Calculated properties

When Cl* on Ti(0001) (Cl areal density 1.9 nm⁻², minimum-energy site) is calculated with rev-vdW-DF2 (remark: magnetic, but relaxed without spin), the height of Cl above the clean surface's top atoms is 1.81 Å, the distance from Cl to the nearest Ti is 2.50 Å and the Bader charge of Cl is -0.75 e.